Calculated properties

Within HSE, a (101)-oriented slab of Ir$_3$Si (≈11 Å thick, Ir → Rh substitution at the outermost Ir sites) is found to have a density of electronic states g(E) within roughly 0.2 eV on either side of the Fermi level of 0.461 states/eV per atom. Within TM, Au2Sn3 in R-3c is found to have a density of electronic states g(E) within roughly 0.2 eV on either side of the Fermi level of 0.437 states/eV per atom. BiIn$_2$Ti$_5$(100) surface in I4/mmm (10.4 Å thick) was studied in r²SCAN, where its density of electronic states g(E) within roughly 0.2 eV on either side of the Fermi level equals 0.949 states/eV per atom. CoFeNi$_2$(11$\bar{2}$0) surface in P$\bar{3}$m1 (6.2 Å thick) was studied in HSE (remark: doubtful: the run may have ended in a false, metastable or unconverged electronic or spin state), where its density of electronic states g(E) within roughly 0.2 eV on either side of the Fermi level equals 0.229 states/eV per atom and its spin polarisation in the vicinity of the Fermi level equals -12.08 %. Within GGA-PBEsol, Au$_2$La$_2$Ni in C2/m is found to have a density of electronic states g(E) within roughly 0.2 eV on either side of the Fermi level of 0.575 states/eV per atom, a Voigt–Reuss–Hill shear modulus of 21.73 GPa, a Young's modulus E in the Hill approximation of 59.70 GPa, a ν (Hill average) of 0.373, a longitudinal wave speed c$_L$ in a polycrystal of 3.212 km s⁻¹ and a polycrystalline transverse sound velocity of 1.444 km s⁻¹. CCoCr$_2$(100) surface in Pnma (7.7 Å thick) was studied in r²SCAN (remark: doubtful), where its density of electronic states g(E) within roughly 0.2 eV on either side of the Fermi level equals 0.847 states/eV per atom, its spin polarisation in the vicinity of the Fermi level equals -1.53 % and its largest single-site spin moment (m$_{max}$) equals 2.470 μ_B. Ta6CrRu in I4/mmm was studied in vdW-DF-cx, where its density of electronic states g(E) within roughly 0.2 eV on either side of the Fermi level equals 0.644 states/eV per atom. Mo$_8$V$_3$(100) surface in C2/m (14.1 Å thick) was studied in r²SCAN, where its density of electronic states g(E) within roughly 0.2 eV on either side of the Fermi level equals 0.720 states/eV per atom. hafnium nitride in P6$_3$/mmc was studied in GGA-PBEsol, where its density of electronic states g(E) within roughly 0.2 eV on either side of the Fermi level equals 0.142 states/eV per atom. Al$_4$CoTi(010) surface in Amm2 (5.9 Å thick) was studied in HSE, where its density of electronic states g(E) within roughly 0.2 eV on either side of the Fermi level equals 0.465 states/eV per atom. Al$_4$Fe$_7$Ga(10$\bar{1}$0) surface in P$\bar{3}$m1 (7.0 Å thick) was studied in GGA-PBEsol (remark: doubtful: the cells may differ in a second way, such as a distortion that only some of them made, so their differences needn't come from the stated change), where its density of electronic states g(E) within roughly 0.2 eV on either side of the Fermi level equals 0.798 states/eV per atom, its spin polarisation in the vicinity of the Fermi level equals -41.66 % and its largest single-site spin moment (m$_{max}$) equals 2.525 μ_B. Within r²SCAN, Co$_2$Si$_3$V(11$\bar{2}$0) surface in R3m (5.6 Å thick) is found to have a density of electronic states g(E) within roughly 0.2 eV on either side of the Fermi level of 0.687 states/eV per atom. Within optB86b-vdW, TaW$_3$(010) surface in Immm (9.0 Å thick) is found to have a density of electronic states g(E) within roughly 0.2 eV on either side of the Fermi level of 0.681 states/eV per atom. Within HSE, a (101) film of Ag6Al (about 9 Å thick ({771} on the underlying cubic axes), with Au for the outermost Ag) (remark: doubtful) is found to have a density of electronic states g(E) within roughly 0.2 eV on either side of the Fermi level of 0.264 states/eV per atom. GaLa$_2$Te(001) surface in Cmcm (4.4 Å thick) was studied in mBEEF, where its density of electronic states g(E) within roughly 0.2 eV on either side of the Fermi level equals 0.605 states/eV per atom. CuNiP$_2$Sr$_2$(11$\bar{2}$0) surface in P$\bar{6}$m2 (5.9 Å thick) was studied in r²SCAN, where its density of electronic states g(E) within roughly 0.2 eV on either side of the Fermi level equals 0.605 states/eV per atom. Ba$_2$CoN$_2$(001) surface in I4/mmm (12.7 Å thick) was studied in r²SCAN, where its density of electronic states g(E) within roughly 0.2 eV on either side of the Fermi level equals 0.197 states/eV per atom, its spin polarisation in the vicinity of the Fermi level equals 71.28 % and its largest single-site spin moment (m$_{max}$) equals 2.137 μ_B. Within SG4, the (010) surface of Ba2IrO3 in Immm (4.0 Å film) is found to have a density of electronic states g(E) within roughly 0.2 eV on either side of the Fermi level of 0.504 states/eV per atom. A (010)-oriented slab of AuCa$_2$Pd (thickness t ≈ 9 Å (ordered-cell indices), Zn substitution at the outermost Au sites) was studied in HSE, where its density of electronic states g(E) within roughly 0.2 eV on either side of the Fermi level equals 0.394 states/eV per atom. Within GGA-PBEsol, a (11$\bar{2}$0)-oriented slab of As$_2$CrLa (thickness t ≈ 8 Å (ordered-cell indices), Pr substitution at the outermost La sites) is found to have a density of electronic states g(E) within roughly 0.2 eV on either side of the Fermi level of 1.277 states/eV per atom, a spin polarisation in the vicinity of the Fermi level of 75.55 % and a largest single-site spin moment (m$_{max}$) of 2.745 μ_B. Within HSE, a (110) film of Ca2Pd2In3 (about 8 Å thick (on the ordered crystal's own axes), with Li for the outermost Ca) is found to have a density of electronic states g(E) within roughly 0.2 eV on either side of the Fermi level of 0.441 states/eV per atom. Within r²SCAN, the (110) surface of Mn2RuSn in F-43m (8.6 Å film) is found to have a density of electronic states g(E) within roughly 0.2 eV on either side of the Fermi level of 0.463 states/eV per atom, a spin polarisation in the vicinity of the Fermi level of 56.10 % and a largest single-site spin moment (m$_{max}$) of 3.841 μ_B. A (110)-oriented slab of BaSr$_2$Zn (thickness t ≈ 8 Å (ordered-cell indices), Ca substitution at the outermost Ba sites) was studied in N12 (remark: doubtful), where its density of electronic states g(E) within roughly 0.2 eV on either side of the Fermi level equals 1.158 states/eV per atom. Ir$_2$Rh(10$\bar{1}$1) surface in P$\bar{3}$m1 (11.0 Å thick) was studied in r2SCAN+SOC, where its density of electronic states g(E) within roughly 0.2 eV on either side of the Fermi level equals 1.172 states/eV per atom.